transition-state theory on optB88-vdW//r2SCAN+rVV10 run on amorphous TiO₂ with 4.1×10¹⁴ OH/cm², bis(cyclopentadienyl)ruthenium adsorbed, 1.46 nm² cell, gas at 10 Pa (remark: not checked against measurements; one patch of a glass that a learned potential made) finished: log10 of the equilibrium fractional coverage by the intact molecule, ignoring reactions (250 °C) = -1.9
HSE06 ΔSCF on r2SCAN+rVV10 geometries run on F-terminated Si(100)-(2×1) (one F per dimer atom), surface F atom (bonded to Ga of the adsorbate; 1.1 Å below the adsorbate-free surface's top heavy atom) beside reacted GaEt3 (split into C4H10FGa (with F from the slab, with no bond to the surface) and C2H5 (on Si)), coverage 0.85 per nm² (remark: its lab check passed, but had no case like this; other products may be lower) finished: core-level F 1s binding energy (from the vacuum level of the adsorbate-free surface, calibrated to one measured line) = 689.92 eV
HSE06 (partly with r2SCAN force constants) + T-matrix and Boltzmann transport run on α-Al₂O₃, Si on the O site, charge +4, Si relaxed off the site, like an interstitial beside a vacancy, no free-carrier scattering, 1e20 defects/cm³, averaged over directions (remark: the same calculation in r2SCAN missed its lab check on dopants that give free carriers; the defect's scattering is probably a little low) finished: reduction of the lattice thermal conductivity at 300 K = 36 %, added thermal resistivity at 300 K = 15 m K/kW
r2SCAN on HSE06 geometries run on beta-Ga₂O₃, defect pair of an O interstitial and an O interstitial, charge -1, spin 1/2, about Ci symmetry, nucleus: Ga with 5 O at 1.84 to 1.98 Å, 1.97 Å from the atom with the most spin, mean of 2 alike (remark: this charge is never the stable one; the sign means little, as η is near 1) finished: quadrupole coupling eQVzz/h of ⁶⁹Ga = 22.1 MHz
r2SCAN ΔSCF on r2SCAN+rVV10 geometries run on adsorbate-free Cu(111), C atom (bonded to 3 C, and to Cu of the surface) of intact adsorbed benzaldehyde, coverage 1.14 per nm² (remark: not checked against measurements) finished: core-level C 1s binding-energy shift (relative to C bonded to 3 C in gaseous benzaldehyde, after adding the adsorbate-free surface's work function) = -1.36 eV, initial-state part of the C 1s shift (relative to C bonded to 3 C in gaseous benzaldehyde, after adding the adsorbate-free surface's work function) = 1.51 eV, final-state (screening) part of the C 1s shift (relative to C bonded to 3 C in gaseous benzaldehyde, after adding the adsorbate-free surface's work function) = -2.87 eV
transition-state theory on ωB97M-V//r2SCAN+rVV10 run on a-Si₃N₄ surface bearing 4.3 NH₂ groups and 4.3 NH groups per nm², MoO2Cl2 adsorbed on a full inhibitor layer of acetic acid (bound by AcOH + NH2* → C2H3O2* + NH3; 4.3 per nm²), 1.16 nm² cell, gas at 10 Pa (remark: not checked against measurements; one patch of a glass that a learned potential made; the slab has a lower form; with estimated vibrations) finished: log10 of the equilibrium fractional coverage by the intact molecule, ignoring reactions (400 °C) = -5.0
ωB97X-D3(BJ) run on gaseous Si(OH)3, name: trihydroxosilicon finished: Si-O distance (center to ligand) = 1.646 Å, O-Si-O angle = 108 degrees
transition-state theory on r2SCAN-D4//PBE0-D3(BJ) run on gas-phase reaction SbH2(OiPr) → SbH3 + Me2CO (remark: not checked against measurements) finished: log10 of the high-pressure rate constant in s⁻¹ (200 °C) = -9.4, log10 of the high-pressure rate constant in s⁻¹ (300 °C) = -5.4, log10 of the high-pressure rate constant in s⁻¹ (400 °C) = -2.6
ωB97M-V with measured sublimation enthalpies and rev-vdW-DF2's formation energy of the solid run on reaction 2 Ru(dmbd)(CO)3(g) + 3 SiH4(g) → Ru2Si3(s) + 4 CH3CCH(g) + 6 CO(g) + 8 H2(g), dmbd: 2,3-dimethylbutadiene (remark: this method missed its lab check) finished: reaction enthalpy at 298 K = 6.21 eV
rev-vdW-DF2//r2SCAN+rVV10 run on clean tungsten (110) surface, SiH2I2 adsorbed, 1.13 nm² cell (remark: this method missed its lab check on desorption; a lower, reacted state exists) finished: molecular adsorption energy (negative if bound) = -3.33 eV
r2SCAN run on amorphous In-Ga-O with In:Ga = 1:1, O atom (bonded to 1 In and 3 Ga; 3.61 Å from the defect) at interstitial H (charge -1; as a hydroxyl; nearest metals In at 2.4 Å, In at 2.5 Å, Ga at 2.8 Å, In at 2.9 Å and In at 3.0 Å) (remark: not checked against measurements; a learned potential made the glass; it may ionize in a larger cell; metals trap two of the electrons, and in HSE06 such forms are almost never as stable as charge +1; includes a lasting rearrangement of the glass; without the cell's charged background, about 0.2 eV higher per unit of positive charge; with the core hole its sign may differ) finished: initial-state O 1s binding-energy shift (relative to its element's mean in the defect-free film) = 0.24 eV, initial-state O 1s binding-energy shift (relative to the same atom without the defect) = -0.34 eV
LAK on r2SCAN geometries run on amorphous InGaZnO_x (In/Ga/Zn molar ratio 1/1/4), In atom (neighbours O at 2.03, 2.06, 2.10 and 2.13 Å; nearest metal Zn at 3.08 Å; 2.5 Å from the defect) at an O vacancy (charge +1; the missing O was bonded to 1 In, 1 Ga and 2 Zn; nearest metals Ga at 1.8 Å, Zn at 2.0 Å, In at 2.5 Å, Zn at 2.6 Å and Ga at 3.2 Å) (remark: a learned potential made the glass; this form is never the stable one in HSE06) finished: net s spin on the atom (in its PAW sphere) = 0.001 electrons, net p spin on the atom (in its PAW sphere) = 0.001 electrons, net d spin on the atom (in its PAW sphere) = 0.002 electrons
HSE06 ΔSCF on r2SCAN geometries run on amorphous In-Ga-O with In:Ga = 3:1, In atom (with a share of the trapped electrons; neighbours O at 2.12, 2.13, 2.27, 2.48 and 2.52 Å; nearest metal In at 2.98 Å; 3.8 Å from the defect) at interstitial H (charge -1; as a hydroxyl; nearest metals In at 2.6 Å, In at 2.8 Å, In at 2.8 Å, In at 2.9 Å and Ga at 3.0 Å) (remark: not checked against measurements; a learned potential made the glass; the structure isn't a minimum in HSE06; it may ionize in a larger cell; metals trap two of the electrons, and in HSE06 such forms are almost never as stable as charge +1; includes a lasting rearrangement of the glass; without the cell's charged background, about 0.2 eV higher per unit of positive charge) finished: core-level In 3d binding-energy shift (relative to its element's mean in the defect-free film) = -0.30 eV
CCSD(T)//PBE0-D3(BJ) run on gas-phase reaction SnH2(OMe2) → SnH2 + Me2O (remark: not checked against measurements) finished: bond dissociation enthalpy at 298 K = 64.2 kJ/mol
r2SCAN run on Ta (Im-3m), Ru migration by the interstitial mechanism (remark: this method missed its lab check; a lower path may be missing) finished: energy of the highest saddle above the substitutional guest = 4.53 eV
harmonic transition-state theory on rev-vdW-DF2 run on the reaction SiCl2N(CH3)2* → N(CH3)2* + SiCl2* on Si-terminated TaSi2(10-12) (remark: this method missed its lab check on barriers; the barrier may be far too high, as the path may not begin at the reactant's lowest pose) finished: log10 of the forward rate constant in s⁻¹ (200 °C) = 4.3, log10 of the forward rate constant in s⁻¹ (300 °C) = 5.9, log10 of the forward rate constant in s⁻¹ (400 °C) = 7.0, log10 of the backward rate constant in s⁻¹ (300 °C, per site at unit coverages) = 7.8
HSE06-D3(BJ)//r2SCAN+rVV10 run on (001) surface of SnF₄, reaction Sn* + 4 F* + HNMe2(g) → Sn vacancy + SnF3(NMe2)(g) + HF(g) at a top Sn atom (originally bonded to 6 F), 1.65 nm² cell (remark: r2SCAN+rVV10 missed its lab check on which materials etch) finished: overall reaction energy per atom removed = 4.29 eV
ωB97M-V//ωB97X-D3(BJ) run on the gas-phase reaction MoOF4 + Si(NH2)(OSiH3)3 → Mo(NHSi(OSiH3)3)(OH)F4, second reactant: a molecular model of an amino group on oxide; surface modeled: silicon oxynitride (remark: not checked against measurements) finished: activation enthalpy at 298 K (from separated reactants, singlet path) = 135.9 kJ/mol
HISS run on one added water molecule (whole or as two hydroxyls) in amorphous InGaZnO4 of low density (5.53 g/cm³), Fermi level at the conduction band minimum, against water vapour (remark: a learned potential made the glass; not checked against measurements, and a related check on crystals missed; without dispersion) finished: standard deviation over sites beside voids of the formation energy (charge 0, as two hydroxyls) = 0.37 eV, standard deviation over sites beside voids of the formation energy (charge 0, as a whole molecule) = 0.17 eV
r2SCAN+rVV10 run on HfO₂ with an amorphous structure, one Ar atom (remark: not checked against measurements; a learned potential made the glass; in some cells a lower path may be missing) finished: barrier to permeation (highest point of the easiest path through the glass, relative to the free gas, median over 5 cells) = 5.18 eV, barrier to permeation with zero-point energy (highest point of the easiest path through the glass, relative to the free gas, median over 5 cells) = 5.22 eV, barrier to diffusion (highest point of the easiest path through the glass, relative to the lowest site, median over 5 cells) = 3.60 eV, barrier to diffusion with zero-point energy (highest point of the easiest path through the glass, relative to the lowest site, median over 5 cells) = 3.60 eV
RPBE on rescaled PBEsol geometries run on CoSi₂, (553) facet, fluorite structure, unreconstructed, terrace ending in a whole Si-Co-Si layer, vicinal to (111), third lowest-energy edge termination in PBEsol at midway chemical potentials, whose least coordinated atom is Co with 4 neighbours, with 1 fewer Si atom per period than the crystal and its terraces would have (remark: not checked against measurements) finished: work function = 4.63 eV
CCSD(T)//PBE0-D3(BJ) run on gas-phase reaction TeH(NEt2) → TeH(NHEt) + C2H4 (remark: not checked against measurements) finished: activation enthalpy at 298 K (one step) = 258.0 kJ/mol
r2SCAN with HSE06 band edges run on α-AlF₃ (R3̄c), Ti at an interstitial site (remark: a lower state may be missing; less sure for a partly filled d or f shell; an unsure finite-size correction; the host's gap may be too narrow) finished: transition level above valence band (+3/+2) = 3.57 eV, transition level below conduction band (+3/+2) = 6.94 eV, transition level above valence band (+2/+1) = 7.76 eV, transition level below conduction band (+2/+1) = 2.76 eV
RPBE on r2SCAN+rVV10 geometries run on shorted MIM capacitor with a wurtzite Zn₀.₆₇Mg₀.₃₃O(0001) dielectric and Ir(111) electrodes, 8 cation planes thick, ordered alloy with zigzag chains of the rarer cation, fcc Ir strained to fit the film, abrupt single-domain model (remark: the same calculation in r2SCAN+rVV10 missed its lab check; a band edge is near the Fermi level in r2SCAN+rVV10, so carriers may spill into the film; includes any change in the interface's bonding) finished: change in the electron barrier on polarization switching (pointing away from the electrode minus toward it) = -0.89 eV
transition-state theory on r2SCAN+rVV10 run on amorphous Si₄₀O₄₀N₁₈C₁₀H₁₄ cell representing SiOCN with 11 at.% H, one Ne atom, at one cell's bottleneck, in a ring of 7 Si, 2 N and 5 O atoms, centred 1.73 Å from the nearest atom of the undisturbed glass, closest contact Ne to O 2.31 Å (remark: not checked against measurements; the glass is a bond-switching model; uncertain by an order of magnitude or more; a real film may be far more permeable) finished: log10 of the permeability in mol/(m s Pa) (that cell's, dilute gas, 25 °C) = -31.3, log10 of the permeability in mol/(m s Pa) (that cell's, dilute gas, 200 °C) = -24.9, log10 of the permeability in mol/(m s Pa) (that cell's, dilute gas, 400 °C) = -21.7
scalar-relativistic CCSD(T) run on an isolated pair of neutral Ar and Pd atoms, lowest electronic state found, head-on collision, by centre-of-mass energy (remark: not checked against measurements) finished: distance of closest approach (at 1000 eV) = 0.572 Å, distance of closest approach (at 3000 eV) = 0.390 Å
r2SCAN + a Boltzmann-Landauer line model run on polycrystalline fcc Ag interconnect line with no liner, trench twice as deep as wide, 295 K, diffuse walls, grains as long as the conductor is wide (remark: not checked against measurements; some of the line model's inputs missed their lab checks) finished: resistivity from phonon scattering = 1.73 μΩ cm, resistivity added by wall scattering (10 nm wide trench) = 6.18 μΩ cm, resistivity added by wall scattering (20 nm wide trench) = 3.09 μΩ cm
r2SCAN run on an interstitial O2 molecule in amorphous In-Zn oxide (In:Zn = 1:2), at a site beside a void where it rests at charge 0 as a triplet O2 molecule, with O bonded to Zn at 2.17 Å, Zn at 2.43 Å, and O bonded to no metal (remark: a learned potential made the glass; not checked against measurements, and a related check on crystals missed; one site in one model; in a larger cell the conduction band may take its electrons) finished: transition level below conduction band (0/-2) = 0.25 eV, transition level below conduction band (-1/-2) = -0.12 eV
PBE0-D3(BJ)/SMD//B3LYP-D4 run on the aqueous reaction H2O + H16GeSi9 (SMILES [SiH2]1[SiH]2[SiH2][SiH]3[SiH2][SiH]1[SiH2][SiH]([SiH2]2)[GeH2]3) → H18GeOSi9 (SMILES O[SiH]1[SiH2][SiH]2[SiH2][SiH]([GeH3])[SiH2][SiH]([SiH2]1)[SiH2]2), undissociated molecules at 1 mol/L in pure water, no explicit solvent (remark: checked against only a few measurements) finished: Gibbs energy of reaction at 25 °C = 3.9 kJ/mol
r2SCAN+rVV10//rev-vdW-DF2 run on *SiH₄ → *SiH₃ + *H on Ru(0001) predosed with silicon to 11.8 atoms nm⁻², 1.02 nm² cell (remark: not checked against measurements; an adsorbed state may be short-lived; the surface itself rearranges; the layer rearranges into a lower form than its reference; the layer has a lower arrangement that the search missed) finished: reaction energy (each species adsorbed separately) = -1.79 eV
r2SCAN run on H at an interstitial site in amorphous In-Ga-Zn oxide (In:Ga:Zn = 1:3:6 at. ratio), charge -1, with H bonded to Zn at 1.71 Å, Zn at 1.76 Å, Zn at 1.93 Å, and 2.40 Å from the nearest O (remark: a learned potential made the glass; this method's wavenumbers just missed their lab check) finished: highest harmonic wavenumber of H = 1409 cm-1, Bader charge of H = -0.47 e
PBEsol on r2SCAN geometries run on interstitial Cu in amorphous Hf₂Si₂O₅N₂, charge +1, mean over cells (remark: not checked against measurements; a learned potential made the glass) finished: barrier to migrate 10 Å from its lowest site = 1.78 eV